Compound; Space group; System; Method; Remark; Result
interstitial Hf near the interface of monoclinic HfO2(001) on amorphous SiO2; -; 1.1 Å into the amorphous SiO2 from interface 2, bonded to 5 O at charge +4, bonded to 6 O at charge -2; DFT-HSE06; "one site in one model; the defect moves or rebonds away from this site"; "net spin moment (charge state +3) 1 μB; length of the Hf atom's shortest bond, to O (charge state +3) 1.902 Å; intrinsic atomic orbital (IAO) charge of the Hf atom (charge state +3) 1.63 e; largest Hirshfeld spin of one atom, on Si (charge state +3) 0.66 μB"
bare (110) face of tungsten; -; "WCl5 adsorbed on a full inhibitor layer of bis(dimethylamino)dimethylsilane (bound by SiMe2(NMe2)2 → SiC4H12N* + C2H6N*; 1.3 per nm²), less one molecule per cell,, 1.48 nm² surface unit cell"; transition-state theory on rev-vdW-DF2//r2SCAN+rVV10; "not checked against measurements; with estimated vibrations"; "Arrhenius activation energy of molecular desorption (400 °C) 5.76 eV; log10 of the rate constant of molecular desorption in s⁻¹ (250 °C) -38.0; log10 of the rate constant of molecular desorption in s⁻¹ (400 °C) -25.6; log10 of the rate constant of molecular desorption in s⁻¹ (550 °C) -17.7"
one hydrogen atom at an oxygen vacancy site in amorphous InGaZnO4 with a low density of 5.24 g/cm³; -; mean value over the sites; DFT-r2SCAN; "a learned potential made the glass; not checked against measurements"; "reaction energy per H of filling the vacancy from H2 gas (negative if favourable) (charge 0 when empty and +1 when filled, Fermi level at the conduction band minimum) -0.41 eV; reaction energy per H of filling the vacancy from H2 gas (negative if favourable) (charge +2 when empty and +1 when filled, Fermi level at the conduction band minimum) -0.51 eV"
dimerized Si(100) (2×1) with a monolayer of H, one on each dimer atom; -; "C atom (in C5H3F6O2; bonded to 2 C and O) of reacted hexafluoroacetylacetone (enol) (turned into C5H3F6O2 (with H from the slab, on Si)), surface coverage 0.85 nm⁻²"; PBEsol ΔSCF on r2SCAN+rVV10 geometries; "not checked against measurements; other products may be lower"; core-level C 1s binding-energy shift (relative to C bonded to O and 2 C in gaseous Hhfac, 1.31, 1.36 and 1.52 Å from its heavy neighbours) -2.70 eV
first transition state in the aqueous cleavage of the Si-O bond of Si(OH)3-OSiH3 (a cluster model of SiO2) by acetic acid; -; "3 further explicit waters, etchant at 1 mol/L, associative path; at this point: Si-O forms"; B3LYP-D4/C-PCM; -; "Si-O distance (bond to the leaving group) 1.698 Å; magnitude of the imaginary frequency 115 cm-1; Si-O distance (forming bond) 2.260 Å; angle between the forming bond and the bond to the leaving group 175 degrees"
TiC (100), bare; -; reaction HfCl4 → HfCl3* + Cl*, 1.21 nm² surface unit cell, gas-phase pressure of 10 Pa; transition-state theory on rev-vdW-DF2//r2SCAN+rVV10; this method missed its lab check on sticking probabilities; "Arrhenius activation energy of the reaction from the adsorbed state (250 °C) 1.62 eV; log10 of the rate constant of the reaction from the adsorbed state in s⁻¹ (250 °C) -1.9; log10 of the reverse rate constant in s⁻¹ (250 °C) 11.2; log10 of the forward rate per site in s⁻¹, ignoring the reverse reaction (250 °C) -1.9"
gas-phase dissociation SiMe2(OMe) → SiMe(OMe) + CH3; -; -; PBE0-D3(BJ)//ωB97X-D3(BJ); not checked against measurements; bond dissociation energy at 0 K 2.33 eV
amorphous SiO2 functionalized with Si-CH3 at 4.1 groups per nm²; -; etch step (*O)3Si(CH3) + HF(g) + HF(g) → (*O)3SiF + CH4(g) + HF(g) (HF replacing CH3, with a second HF as the proton's relay), surface Si with pre-reaction bonds to O of 1.62, 1.64 and 1.67 Å and to C of 1.85 Å, of which the 1.85 Å one breaks, lateral cell area 1.45 nm²; rev-vdW-DF2//r2SCAN+rVV10; "r2SCAN+rVV10 missed its lab check on barriers; may include the release of crowding strain; one patch of a glass that a learned potential made; one site of one small amorphous model"; "activation barrier (from the adsorbed state) 2.22 eV; transition-state energy (relative to the separated reactants) 1.34 eV; reverse barrier (from the adsorbed products) 3.28 eV"
SiH3(NMe2) adsorbed on a free monolayer of WSe2; -; coverage 0.66 per nm², intact; RPBE-D3//r2SCAN+rVV10; not checked against measurements; adsorption energy (negative if bound) -0.52 eV
SiBr2CH3 on the Si-terminated (110) surface of Mo3Si; -; -; r2SCAN+rVV10//rev-vdW-DF2; the same calculation in rev-vdW-DF2 missed its lab check; formation energy (against CH4(g), SiH4(g), HBr(g) and H2(g)) -2.93 eV
reaction BFCl(g) + e⁻ → BCl(g) + F⁻(g); -; -; ωB97M-V//ωB97X-D3(BJ); not checked against measurements; thermochemical threshold energy at 0 K 1.96 eV
splitting of Ni(CO)4* into Ni(CO)3* and CO* on the (010) face of NiSi terminated by nickel and silicon (b the shortest axis, c the longest); -; -; harmonic transition-state theory on optB88-vdW//rev-vdW-DF2; "the same calculation in rev-vdW-DF2 missed its lab check on barriers; it probably has a faster way to split"; "log10 of the forward rate constant in s⁻¹ (200 °C) 10.5; log10 of the forward rate constant in s⁻¹ (300 °C) 10.9; log10 of the forward rate constant in s⁻¹ (400 °C) 11.2; log10 of the backward rate constant in s⁻¹ (300 °C, per site at unit coverages) 2.7; log10 of the reaction probability per collision from the gas (300 °C) 0.0"
aqueous cleavage of the Sn-O bond of Sn(OH)3-OSn(OH)2CH3 (a cluster model of a tin-oxo resist) by OH⁻; -; extra explicit H2O: 3, etchant: 1 mol/L, reaction type: hydrolysis; ωB97M-V/C-PCM//B3LYP-D4; "this method missed its lab check; includes the metal's uptake of water; the metal may hold too few waters; forms with a further bridge, which can be much lower, were left out"; "Gibbs energy of the reactant complex relative to the separated reactants (25 °C) -94.8 kJ/mol; Gibbs energy of the transition state relative to the separated reactants (Sn-O breaks, 25 °C) -69.0 kJ/mol; Gibbs energy of the product complex relative to the separated reactants (25 °C) -75.6 kJ/mol"
the reaction CH2C(O)CHC(C)O* + O* → CH2C(O)CC(C)O* + OH* on Mo(321); -; -; harmonic transition-state theory on rev-vdW-DF2; this method missed its lab check on barriers; "log10 of the forward rate constant in s⁻¹ (200 °C, per site at unit coverages) -3.1; log10 of the forward rate constant in s⁻¹ (300 °C, per site at unit coverages) -0.2; log10 of the forward rate constant in s⁻¹ (400 °C, per site at unit coverages) 1.8; log10 of the backward rate constant in s⁻¹ (300 °C, per site at unit coverages) 5.6"
ligand-exchange pathway from InCl3 + Si2H6 to InHCl2 + SiH3SiH2Cl in the gas phase; -; -; ωB97M-V//ωB97X-D3(BJ); -; "Eckart tunneling factor at the highest transition state (100 °C) 1.1; Eckart tunneling factor at the highest transition state (200 °C) 1; Eckart tunneling factor at the highest transition state (300 °C) 1; Eckart tunneling factor at the highest transition state (400 °C) 1"
bare (110) facet of RuAl; -; etch step HCl(g) → Cl (on 2 Ru) + H (on 2 Ru) (HCl breaking its H-Cl bond), surface unit cell of 1.00 nm²; rev-vdW-DF2//r2SCAN+rVV10; "not checked against measurements; a state may be no true minimum; its electronic state is in doubt; r2SCAN+rVV10's magnetism here may be an artefact"; reaction energy (from the separated reactants to the product) -2.09 eV
V2AlC (vanadium aluminum carbide); P6_3/mmc; one H atom captured by the C monovacancy, H adjacent to 6 V; RPBE on rescaled r2SCAN geometries; not checked against measurements; "binding energy of interstitial H to the vacancy (positive if they attract, without zero-point energy) 1.14 eV; binding energy of interstitial H to the vacancy (positive if they attract, with zero-point energy from r2SCAN) 1.14 eV"
Ge(100)-(2×1), with one Cl on each dimer atom; -; etch step (*Ge)2(*GeCl)GeCl + HF(g) → (*Ge)2(*GeCl)GeF + HCl(g) (HF replacing Cl), 1.28 nm² cell; r2SCAN+rVV10; so low a frequency is only rough; lower bound on the transition state's imaginary frequency 144 cm-1
Si in place of one Al atom in the top plane of the Al/Ni-terminated NiAl(110) surface; -; -; RPBE on rescaled rev-vdW-DF2 geometries; the same calculation in rev-vdW-DF2 missed its lab check on pure metals; "substitution energy (Si taken from solid Si, Al returned to solid Al) 0.12 eV; segregation energy (from the like site 4.2 Å deep, negative if this site is favored) -0.27 eV"
gaseous SiH2(OSiH3); -; name: dihydrido(siloxo)silicon; ωB97X-D3(BJ); -; "Hirshfeld charge on the central Si atom 0.31 e; Hirshfeld charge on each lone H on the central Si -0.07 e; Hirshfeld charge on the siloxo ligand -0.17 e; Hirshfeld spin population on the central Si atom 0.78; Hirshfeld spin population on each lone H on the central Si 0.06; Hirshfeld spin population on the siloxo ligand 0.10"
gas-phase reaction BCl2(OEt) → BCl2(OH) + C2H4; -; -; transition-state theory on r2SCAN-D4//PBE0-D3(BJ); not checked against measurements; "log10 of the high-pressure rate constant in s⁻¹ (200 °C) -12.1; log10 of the high-pressure rate constant in s⁻¹ (300 °C) -7.5; log10 of the high-pressure rate constant in s⁻¹ (400 °C) -4.4"
an isolated pair of neutral Sn and La atoms; -; lowest electronic state found, head-on collision, by centre-of-mass energy; scalar-relativistic LDA; not checked against measurements; "distance of closest approach (at 1 eV) 2.108 Å; distance of closest approach (at 3 eV) 2.019 Å; distance of closest approach (at 10 eV) 1.835 Å; distance of closest approach (at 30 eV) 1.593 Å; distance of closest approach (at 100 eV) 1.276 Å; distance of closest approach (at 300 eV) 1.001 Å"
adsorbed CHCHCHCC on the Si-terminated (111) surface of CoSi2 at a preadsorbed Si coverage of 16.1 atoms nm⁻²; -; 1.12 nm² surface supercell; rev-vdW-DF2; -; "net Bader charge on the adsorbate -3.07 e; work function change on adsorption -0.61 eV; highest harmonic wavenumber of the adsorbate 3074 cm-1"
amorphous Ga-Zn oxide (Ga:Zn = 1:5); -; "O atom (neighbours Zn at 1.91 Å (which has 4 O), Zn at 1.97 Å (4 O), Zn at 1.99 Å (4 O), Zn at 2.00 Å (4 O); 2.66 Å from the defect) at interstitial H (charge 0; as H on metal; nearest metals Zn at 1.8 Å, Zn at 1.8 Å, Zn at 2.6 Å, Zn at 2.7 Å and Zn at 3.1 Å)"; DFT-r2SCAN; "a learned potential made the glass; the structure isn't a minimum in HSE06; this form is never the stable one in HSE06"; "isotropic ¹⁷O hyperfine coupling -15.0 MHz; principal ¹⁷O hyperfine value (smallest in size) -2.6 MHz; principal ¹⁷O hyperfine value (middle in size) -2.8 MHz; principal ¹⁷O hyperfine value (largest in size) -39.7 MHz"
OH-terminated amorphous TiO2 (4.1 OH nm⁻²); -; "reaction O-[C3H9Si]* + Ru(EtCp)2 → O-Ru(EtCp)* + [C3H9Si]EtCp (Ru(EtCp)2 = bis(ethylcyclopentadienyl)ruthenium) at a full inhibitor layer of (dimethylamino)trimethylsilane (bound by SiMe3(NMe2) + H* → SiC3H9* + C2H7N; 3.4 per nm²), 1.46 nm² surface unit cell, gas-phase pressure of 10 Pa"; transition-state theory on rev-vdW-DF2//r2SCAN+rVV10; "not checked against measurements; a higher saddle may lie on the way; one patch of a glass that a learned potential made; with estimated vibrations"; "Arrhenius activation energy of the reaction from the adsorbed state (250 °C) 4.08 eV; log10 of the rate constant of the reaction from the adsorbed state in s⁻¹ (250 °C) -26.6; log10 of the reverse rate constant in s⁻¹ (250 °C) 4.3; log10 of the reaction probability per collision (250 °C) -39.6"
*CH3C(O)NCH2 → *CH3C(O)NCH + *H over Rh(111); -; -; RPBE//rev-vdW-DF2; not checked against measurements; reaction energy (each species adsorbed separately) 0.15 eV
HF-treated Al2O3(0001) (alpha phase, bare before treatment, 5.1 molecules adsorbed per nm²); -; reaction HF(g) → HF(surface, split or whole), surface unit cell of 1.37 nm²; rev-vdW-DF2//r2SCAN+rVV10; "not checked against measurements; a rebuilt layer, which a real surface needn't reach"; "mean reaction energy (from zero up to this coverage) -2.16 eV; mean reaction energy (from 2.9 per nm² up to this coverage) -2.09 eV"
CH3CH2CH2CH3 adspecies on the Si termination of tetragonal WSi2(112); -; -; rev-vdW-DF2; this method missed its lab check; "adsorption energy (negative if bound) -0.40 eV; formation energy (against CH4(g) and H2(g)) 1.56 eV"
gas-phase reaction P(tBu)3 → PH(tBu)2 + Me2C=CH2; -; -; PBE0-D3(BJ); not checked against measurements; "reaction enthalpy at 298 K 42.2 kJ/mol; reaction entropy at 298 K and 1 bar 214 J/(mol K)"
amorphous Ta2O5 with 4.7 OH per nm²; -; acetylacetone (enol) adsorbed, 1.27 nm² cell; HSE06-D3(BJ)//r2SCAN+rVV10; "not checked against measurements; one patch of a glass that a learned potential made; the slab has a lower form"; molecular adsorption energy (negative if bound) -1.46 eV
Al_Rh in RhSi(011) (structure type MnP, Si termination, depth 0.8 Å); -; shortest axis b, longest axis c; rev-vdW-DF2; this method missed its lab check on pure metals; "substitution energy (Al taken from solid Al, Rh returned to solid Rh) 1.04 eV; segregation energy (from the like site 3.3 Å deep, negative if this site is favored) -0.37 eV"
hcp Ru(0001) / 4 atomic planes of fcc Ir(111) / hcp Ru(0001) junction; -; stack given from the bottom up, maximum strain 0.4%, parallel close-packed rows; DFT-r2SCAN; an idealized interface; "interlayer spacing (between the lower Ru and the Ir) 2.17 Å; shortest Ru-Ir distance (between the lower Ru and the Ir) 2.68 Å"